First-principles data

When a neutral antimony-on-arsenic antisite (Sb(As)) (site 3 of 3) in Ga7P3As3Sb [Cm] (vs. pure elements, 42 atoms/cell) is calculated with GGA-PBEsol (remark: doubtful: it relaxed to a cell whose proportions differ from the given one's by over 8%), the E_f is 0.66 eV.
We ran GGA-PBEsol on a neutral missing tellurium atom (v(Te)) (next to 3 Cd and 1 Zn) in Cd2HgZnTe4 [Pm] (vs. pure elements, 32 atoms/cell) and found that its E_f is 2.35 eV.